Computed values

crystal & symmetry & case & method & remark & result \\
\hline
amorphous-phase InGaZnO4 & - & Zn atom (bonded to 4 O at 1.94 to 2.07 Å), defect-free, quenched sample 5 & r2SCAN meta-GGA & such values missed their lab check; a learned potential made the glass & QCC C_Q for Zn-67 18.9 MHz; asymmetry parameter η of the electric field gradient tensor 0.75 \\
gas-phase dissociation GeMe(CF3)⁺ → Ge(CF3)⁺ (rearranged) + CH3 & - & - & ωB97M-V//ωB97X-D3(BJ) & not checked against measurements & ΔE of dissociation at 0 K 1.15 eV \\
m-HfO2(-111) surface with mixed hydroxylation, 2.3 bridging and 2.3 terminal OH per nm² & - & reaction O-Hf(NEtMe)3* + O3 → O-Hf(NEtMe)2(NMeCHMe-OOOH)* (oxidant's insertion; following O-H* + Hf(NEtMe)4 → O-Hf(NEtMe)3* + HNEtMe; the grafted Hf is bonded to two O of the surface), 1.31 nm² cell & transition-state theory on rev-vdW-DF2//r²SCAN+rVV10 & not checked against measurements; a barrierless path may exist; a higher saddle may lie on the way; a lower path may exist; a spin crossing wasn't calculated; one determinant describes ozone poorly & lg(k/s⁻¹), intermediate → TS, at 100 °C 2.2; lg(k/s⁻¹), intermediate → TS, at 200 °C 4.3; lg(k/s⁻¹), intermediate → TS, at 300 °C 5.7; lg(k/s⁻¹), intermediate → TS, at 400 °C 6.7 \\
β-Si3N4 (0001) facet functionalized with NH2 at 6.0/nm² and NH at 6.0/nm² & - & C atom (in C5H13O2Si; bonded to 2 H and 2 C) of the adsorbed product of the step N-H* + Si(nPr)(OMe)3 → N-Si(nPr)(OMe)2* + MeOH, coverage 0.67 per nm² & r²SCAN+rVV10 & the product may have lower forms & C–H bond length 1.09 Å; shortest C–C bond length 1.52 Å; upper end of the C–C bond-length range 1.53 Å; Δz above the uppermost heavy atom of the adsorbate-free surface 2.6 Å \\
a single Ru adatom on one layer of pseudomorphic Pt on Ru(0001) & - & - & transition-state theory on RPBE with r²SCAN+rVV10's prefactor & not checked against measurements; the added element's arrangement is assumed & site-to-site jump frequency per path along the easiest direction at 25 °C 1e+10 s⁻¹; site-to-site jump frequency per path along the easiest direction at 100 °C 2.9e+10 s⁻¹ \\
cubic wolfram & Im-3m & F_i defect, most stable site, F next to 4 W, F taken from HF with release of H2 & PBEsol on rescaled r²SCAN geometries & not checked against measurements & solution energy E_sol excluding zero-point energy 5.72 eV; E_sol incl. r2SCAN ZPE 5.71 eV \\
wurtzite-structure AlN containing 8.33 at.% magnesium and 8.33 at.% titanium relative to total cations & - & (0001) film at -3% biaxial strain, one quasi-random Al40Mg4Ti4N48 cell, single domain & r²SCAN+rVV10 & not checked against measurements & C11 417 GPa; C12 182 GPa; C13 121 GPa; C33 399 GPa; C44 96 GPa \\
In-Ga-Zn oxide (amorphous, 2:1:2 metal atomic ratio) & - & Ga atom (bonded to 4 O at 1.82 to 1.86 Å), defect-free, quenched sample 2 & LAK on r²SCAN geometries & such values missed their lab check; a learned potential made the glass & nuclear quadrupole coupling constant C_Q of ⁷¹Ga 11.9 MHz \\
amorphous SiO2 bearing 4.1 OH groups per square nanometer & - & C atom (in C3H9OSi; bonded to 3 H and Si; one of 2 alike) of the adsorbed product of the step O-H* + SiMe3(OMe) → O-SiMe2(OMe)* + CH4, coverage 0.69 per nm² & r²SCAN on r²SCAN+rVV10 geometries & one small patch, and a learned potential made the glass; the surface is metastable, as it has a lower form; the product may have lower forms & ground-state Bader charge of C -0.78 e; C Bader charge (core-hole state, incl. hole charge) -1.41 e; gain in QTAIM electron population of the adsorbate due to the core hole (exaggerates the charge transfer) 0.08; range of initial-state C 1s core-level shifts among like atoms (max − min) 0.08 eV \\
amorphous Al2SiO5 & - & reaction Al-O + H2O → Al-OH + H-O of one molecule with one Al-O bond, at one 1.8 Å bond picked as typical, with the attacked Al bonded to 4 O, and the leaving O to 3 Al at angles of 123° and 127° to the bond & transition-state theory on r²SCAN+rVV10 & not checked against measurements; a learned potential made the glass; other bonds change too; the attacked bond doesn't fully break; no tunnelling or back reaction & decadic logarithm of the kinetic prefactor in s⁻¹ with the zero-point vibrational term at 25 °C 14.2; decadic logarithm of the kinetic prefactor in s⁻¹ with the zero-point vibrational term at 400 °C 13.8; decadic logarithm of the kinetic prefactor in s⁻¹ with the zero-point vibrational term at 900 °C 13.7 \\
the aqueous oxidation of the Si-Ge bond of SiH(SiH3)2-GeH3 (a cluster model of SiGe) by peracetic acid & - & 3 further explicit waters, etchant at 1 mol/L, one-step oxidation & PBE0-D3(BJ)/SMD//B3LYP-D4 & this method missed its lab check; ωB97M-V's barriers for Ge and SiGe are far above those from measured etch rates & activation free energy at 25 °C (largest rise from the reactants or any earlier minimum) 114.1 kJ/mol; decadic logarithm of the Eyring–Polanyi rate per bond in s⁻¹ at 25 °C with etchant at 1 mol dm⁻³ -7.2 \\
[Co(C2H4N4)(H2O)5]²⁺ dissolved in water & - & octahedral, quartet, ligand bound by 1 ring N, protonated at ring N; ligand, in any protonation state: 3-amino-1,2,4-triazole & ωB97M-V/SMD//B3LYP-D4 with 12 explicit outer waters & - & sum of IAO charges on the outer-shell water molecules 0.53 e \\
solid Ti(C13H15)(C7H7) (C13H15 has SMILES CC(C)(C)[c-]1ccc2ccccc21, C7H7 has SMILES C1=CC=C[CH-]C=C1) & - & molecular crystal, space group P21/c, 4 formula units per primitive cell, hypothetical packing copied from the Zr analogue & PBE0-D4//rev-vdW-DF2 & the same calculation in rev-vdW-DF2 missed its lab check on differences between like compounds & E_sub (no ZPE or thermal corrections) 110.8 kJ/mol; estimated sublimation enthalpy ΔH_sub at 298 K (static ΔE_sub − 2RT) 105.9 kJ/mol; ΔE_disp (D4 part of the static sublimation energy) 119.1 kJ/mol \\
surface reaction SiHCl3* → SiCl3* + H* on the Si-terminated MnP-type RhSi(011) surface (axes b < a < c) & - & - & harmonic transition-state theory on rev-vdW-DF2 & this method missed its lab check on barriers & log10 of the rate constant of the forward reaction in s⁻¹ at 200 °C 11.8; log10 of the rate constant of the forward reaction in s⁻¹ at 300 °C 11.9; log10 of the rate constant of the forward reaction in s⁻¹ at 400 °C 11.9; log10 of the site-normalized backward rate constant in s⁻¹ at unit coverages, 300 °C 3.9; log10 of the reactive sticking coefficient at 300 °C -0.3 \\
free pair of neutral bromine and rhenium atoms & - & lowest electronic state found, relative to the separate atoms & scalar-relativistic r²SCAN & not checked against measurements & energy relative to the separated atoms at R = 0.8 Å 540.4 eV; energy relative to the separated atoms at R = 0.9 Å 334.0 eV; energy relative to the separated atoms at R = 1 Å 210.5 eV \\
sinoite (disilicon dinitride oxide) & - & H_i-C_N pair, charge -1, spin 1/2, about C1 symmetry, nucleus: C with 1 H at 1.76 Å and 3 Si at 1.77 to 1.78 Å, part of the defect, 1.76 Å from the atom with the most spin & HSE06 hybrid DFT & this charge is never the stable one & A_iso(¹³C) 57.2 MHz; ¹³C anisotropic hyperfine parameter b (A∥ = a + 2b) 32.5 MHz; net spin within the atom's Voronoi cell 0.354 electrons; net s-electron spin within the atom's projector augmented-wave sphere 0.014 electrons; net p-electron spin within the atom's projector augmented-wave sphere 0.177 electrons \\
TaN & P-6m2 & F trapped at a vacancy of Ta, F next to 2 Ta and 4 N & RPBE on rescaled r²SCAN geometries & not checked against measurements & vacancy trapping energy of interstitial fluorine neglecting zero-point energy (positive when trapping is favorable) 3.41 eV; vacancy trap binding energy for the fluorine interstitial (attraction positive, r2SCAN ZPVE included) 3.43 eV \\
wurtzite-structure GaN with 16.7% of its cation sites occupied by In & - & (0001) film at -3% biaxial strain, one quasi-random Ga40In8N48 cell & HSE06 on r²SCAN+rVV10 geometries & this method missed its lab check & calculated bandgap energy (counting any defect levels) 2.68 eV \\
orthorhombic Pca2_1 ZrO2 with Al and Y on 3.12% and 3.12% of the cation sites and compensating V_O on 1.56% of the O sites & - & stress-free, one quasi-random Zr30AlYO63 cell, uniform polarization reversal with oxygen crossing the cation planes, through Pbcm & HSE06 on r²SCAN+rVV10 geometries & - & calculated bandgap energy (at the transition state) 5.00 eV \\
monoclinic Hf4CuSi4 & C2/m & r2SCAN structure, axes b < c < a & r²SCAN with spin–orbit coupling + Boltzmann transport with a constant mean free path & the same calculation in r2SCAN missed its lab check & single-band carrier concentration at 295 K from the absolute value of the mean RH 0.940 ×10²² cm⁻³; ratio of Hall mobility to mean free path (in nm) at 295 K 3.06 cm²/Vs \\
gaseous RuBr(CO)3 & - & name: bromotricarbonylruthenium & r²SCAN-D4//ωB97X-D3(BJ) & not checked against measurements & vertical ionisation energy (VIE) 8.92 eV; adiabatic ionization energy (AIE) 7.88 eV; vertical EA 2.58 eV; adiabatic electron affinity EA_ad 3.00 eV; vertical detachment energy (VDE) of the anion 3.65 eV \\
substitutional As at the Al site 2.1 Å below the Al/Co-terminated CoAl(110) surface & - & - & BEEF-vdW on rescaled rev-vdW-DF2 geometries & the same calculation in rev-vdW-DF2 missed its lab check on pure metals & E_form(As_Al) with respect to AsH3(g) − 3/2 H2(g) and solid Al 0.30 eV; E_seg (vs. equivalent site 4.1 Å deep, negative when this site is preferred) -0.44 eV \\
atomic H adsorbed on Mo(110) precovered with 14.3 Si per nm² & - & 1.75 nm² cell & rev-vdW-DF2 & the surface itself rearranges & shortest interfacial H–Si bond, adsorbate H to surface Si 1.51 Å \\
sphalerite-structure Al0.75Sc0.25N:Gd (4.17 at.% of cations) & - & stress-free, one quasi-random Al34Sc12Gd2N48 cell & DFT-LDA & not checked against measurements & a-axis lattice constant 4.494 Å \\